Compound  Method  Remark  Desorption rate constant at 200 °C, log10(k/s⁻¹)  Desorption rate constant at 300 °C, log10(k/s⁻¹)  Desorption rate constant at 400 °C, log10(k/s⁻¹)
AlHCl2/Rh(111) adsorption system  detailed balance with unit sticking on RPBE//rev-vdW-DF2  the same calculation in rev-vdW-DF2 missed its lab check on binding energies  -3.4  0.0  2.4